According to r²SCAN molecular dynamics, the recoil ejection of Ge from the surface of bare rutile GeO2(110) (kick along the outward normal to the Ge atom, which has 6 Ge-O bonds to the surface and lies 1.09 Å below the highest atom, 1.07 nm² cell at 0 K, one trajectory after a recoil of 9.053 eV, the departing fragment being the kicked atoms with any ligands that hung on them, less any that have broken away) (remark: may be off, as the trajectory didn't conserve energy well) has a magnetic moment within the departing fragment's atomic spheres (at 10.76 fs) of 0.00 μB, a magnetic moment within the departing fragment's atomic spheres (at 25.04 fs) of 0.00 μB, a magnetic moment within the departing fragment's atomic spheres (at 42.11 fs) of 0.00 μB, a magnetic moment within the departing fragment's atomic spheres (at 60.11 fs) of 0.00 μB, a magnetic moment within the departing fragment's atomic spheres (at 87.11 fs) of 0.00 μB and a magnetic moment within the departing fragment's atomic spheres (at 132.11 fs) of 0.00 μB. According to r²SCAN molecular dynamics, the recoil ejection of Hf from the surface of amorphous HfO2 initially with 6.7 OH per nm², after 1.7 per nm² of the OH were replaced with Cl (kick along the outward normal to the Hf atom, which has 6 Hf-O and 1 Hf-Cl bonds to the surface and lies 3.57 Å below the highest atom, 1.19 nm² cell at 0 K, one trajectory after a recoil of 12.68 eV, the departing fragment being the kicked atoms with any ligands that hung on them, less any that have broken away) (remark: may be off, as the trajectory didn't conserve energy well; a learned potential made the glass) has a magnetic moment within the departing fragment's atomic spheres (at 293.36 fs) of 0.00 μB, a magnetic moment within the departing fragment's atomic spheres (at 351.57 fs) of 0.00 μB, a magnetic moment within the departing fragment's atomic spheres (at 439.08 fs) of 0.00 μB, a magnetic moment within the departing fragment's atomic spheres (at 550.73 fs) of 0.00 μB and a magnetic moment within the departing fragment's atomic spheres (at 613.55 fs) of 0.00 μB. At the r²SCAN molecular dynamics level, the recoil ejection of SiF3 from the surface of α-cristobalite SiO2(101) with 4.9 F per nm², then modified (O replaced by 2 F: 3.7 per nm²) (kick along the outward normal to the group SiF3 as a whole, which has 1 Si-O bond to the surface and whose Si lies 1.02 Å below the highest atom, 1.63 nm² cell at 0 K, one trajectory after a recoil of 10.96 eV, the departing fragment being the kicked atoms with any ligands that hung on them, less any that have broken away) shows a magnetic moment within the departing fragment's atomic spheres (at 12.14 fs) of 0.00 μB, a magnetic moment within the departing fragment's atomic spheres (at 23.99 fs) of 0.00 μB, a magnetic moment within the departing fragment's atomic spheres (at 40.5 fs) of 0.00 μB, a magnetic moment within the departing fragment's atomic spheres (at 67.09 fs) of 0.00 μB, a magnetic moment within the departing fragment's atomic spheres (at 105.9 fs) of 0.02 μB and a magnetic moment within the departing fragment's atomic spheres (at 144.9 fs) of 0.01 μB. According to r²SCAN molecular dynamics, the recoil ejection of AlCl from the surface of clean Al(111) surface after addition of 3.6 Cl/nm² (kick along the outward normal to the group fragment of 1 Al and 1 Cl as a whole, which has 2 Al-Al and 2 Al-Cl bonds to the surface and whose Al lies 1.65 Å below the highest atom, 0.83 nm² cell at 0 K, one trajectory after a recoil of 2.249 eV, the departing fragment being the kicked atoms with any ligands that hung on them, less any that have broken away) has a magnetic moment within the departing fragment's atomic spheres (at 21.87 fs) of 0.00 μB, a magnetic moment within the departing fragment's atomic spheres (at 44.15 fs) of 0.00 μB, a magnetic moment within the departing fragment's atomic spheres (at 102.58 fs) of 0.00 μB and a magnetic moment within the departing fragment's atomic spheres (at 231.14 fs) of 0.00 μB. According to r²SCAN molecular dynamics, the recoil ejection of WH from the surface of clean W(110) surface after addition of 4.7 H/nm² (single trajectory, E_recoil = 11.4 eV, whole-group kick of WH (shared ligands counted) outward along the normal, 10 W-W + 1 W-H + 2 H-W anchoring bonds, W depth 1.11 Å below the highest atom, 0.85 nm² cell at 0 K, departing fragment = kicked atoms + attached ligands − anything broken off) has a magnetic moment within the departing fragment's atomic spheres (at 16.19 fs) of 0.00 μB, a magnetic moment within the departing fragment's atomic spheres (at 31.59 fs) of 1.35 μB, a magnetic moment within the departing fragment's atomic spheres (at 48.84 fs) of 2.01 μB, a magnetic moment within the departing fragment's atomic spheres (at 70.84 fs) of 2.74 μB, a magnetic moment within the departing fragment's atomic spheres (at 95.04 fs) of 3.78 μB and a magnetic moment within the departing fragment's atomic spheres (at 125.43 fs) of 4.13 μB. At the r²SCAN molecular dynamics level, the recoil ejection of Cl from the surface of pristine Si(100) in the p(2×2) buckled-dimer reconstruction after an uptake of 6.8 HCl nm⁻² (kick along the outward normal to the Cl atom, which has 1 Cl-Si bond to the surface and is outermost, 1.18 nm² cell at 0 K, one trajectory after a recoil of 4.811 eV, the departing fragment being the kicked atoms with any ligands that hung on them, less any that have broken away) shows a magnetic moment within the departing fragment's atomic spheres (at 10.19 fs) of 0.00 μB, a magnetic moment within the departing fragment's atomic spheres (at 22.07 fs) of 0.00 μB, a magnetic moment within the departing fragment's atomic spheres (at 35.23 fs) of 0.00 μB, a magnetic moment within the departing fragment's atomic spheres (at 57.23 fs) of 0.00 μB, a magnetic moment within the departing fragment's atomic spheres (at 116.63 fs) of 0.06 μB and a magnetic moment within the departing fragment's atomic spheres (at 233.23 fs) of 0.08 μB.